amorphous InGaO_x (In/Ga = 1/1), O atom (bonded to 2 In and 1 Ga; 2.58 Å from the defect) at an O vacancy with one H 2.1 Å away (charge -1; as H on metal; the missing O was bonded to 1 In and 2 Ga; the metals nearest to the vacant site are Ga at 1.4 Å, In at 1.7 Å, Ga at 2.5 Å, Ga at 3.4 Å and Ga at 3.4 Å); LAK on r2SCAN geometries (remark: such values missed their lab check; a learned potential made the glass; the structure isn't a minimum in HSE06; metals trap two of the electrons, and in HSE06 such forms are almost never as stable as charge +1); oxygen-17 quadrupolar coupling C_Q 4.17 MHz
amorphous InZnO_x (In/Zn = 2/1), O atom (bonded to 4 In at 2.05 to 2.45 Å), no defects, quench #3; LAK on r2SCAN geometries (remark: such values missed their lab check; a learned potential made the glass); oxygen-17 quadrupolar coupling C_Q -2.38 MHz
amorphous In-Ga-Zn oxide (In:Ga:Zn = 2:3:1), O atom (bonded to 2 In and 1 Ga; 3.11 Å from the defect) at interstitial H (charge -1; as a hydroxyl; nearest metals Ga at 2.3 Å, Zn at 2.5 Å, Zn at 2.8 Å, Ga at 2.9 Å and In at 2.9 Å); DFT (r2SCAN) (remark: such values missed their lab check; a learned potential made the glass; it may ionize in a larger cell; metals trap two of the electrons, and in HSE06 such forms are almost never as stable as charge +1); oxygen-17 quadrupolar coupling C_Q 5.63 MHz; asymmetry parameter of the nuclear quadrupole interaction 0.39
amorphous GaZnO_x (Ga/Zn = 1/1), O atom (bonded to 3 Ga at 1.89 to 1.94 Å), no defects, quench #8; LAK on r2SCAN geometries (remark: such values missed their lab check; a learned potential made the glass); oxygen-17 quadrupolar coupling C_Q 5.89 MHz
amorphous InGaO_x (In/Ga = 1/5), O atom (bonded to 2 In and 2 Ga at 1.91 to 2.23 Å), no defects, quench #3; LAK on r2SCAN geometries (remark: such values missed their lab check; a learned potential made the glass); oxygen-17 quadrupolar coupling C_Q -2.86 MHz
amorphous InZnO_x (In/Zn = 1/1), O atom (bonded to 2 In and 2 Zn; 3.91 Å from the defect) at an O vacancy holding one H (charge +1; as H on metal; the missing O was bonded to 1 In and 2 Zn; nearest metals Zn at 1.7 Å, Zn at 1.9 Å, In at 2.2 Å, Zn at 3.3 Å and Zn at 3.5 Å); LAK on r2SCAN geometries (remark: such values missed their lab check; a learned potential made the glass); oxygen-17 quadrupolar coupling C_Q -2.43 MHz
In-Ga-Zn oxide (amorphous, 1:2:1 metal atomic ratio), O atom (bonded to 2 Ga and 1 Zn at 1.78 to 1.94 Å), no defects, quench #5; LAK on r2SCAN geometries (remark: such values missed their lab check; a learned potential made the glass); oxygen-17 quadrupolar coupling C_Q 4.15 MHz
amorphous GaZnO_x (Ga/Zn = 1/5), O atom (bonded to 4 Zn; 2.90 Å from the defect) at interstitial H (charge -1; as a hydroxyl; nearest metals Zn at 2.4 Å, Zn at 2.5 Å, Zn at 2.6 Å, Zn at 2.6 Å and Zn at 2.8 Å); HSE06 on r2SCAN geometries (remark: such values missed their lab check; a learned potential made the glass; it may ionize in a larger cell; metals trap two of the electrons, and in HSE06 such forms are almost never as stable as charge +1; includes a lasting rearrangement of the glass); oxygen-17 quadrupolar coupling C_Q -1.35 MHz